Simulation summary

At the r2SCAN+rVV10 level, a slab model of the antipolar orthorhombic Pbca ZrO₂ (100) surface (free-standing, 7 cation layers) (indices based on a 10.1 × 5.3 × 5.1 Å unit cell, bare surfaces) (remark: not checked against measurements) shows an avg. bond length (cation layer no. 1 from the higher-vacuum-level surface) of 2.077 angstrom, an avg. bond length (cation layer no. 2 from the higher-vacuum-level surface) of 2.149 angstrom, an avg. bond length (cation layer no. 3 from the higher-vacuum-level surface) of 2.127 angstrom, an avg. bond length (cation layer no. 4 from the higher-vacuum-level surface) of 2.148 angstrom, an avg. bond length (cation layer no. 5 from the higher-vacuum-level surface) of 2.153 angstrom and an avg. bond length (cation layer no. 6 from the higher-vacuum-level surface) of 2.146 angstrom.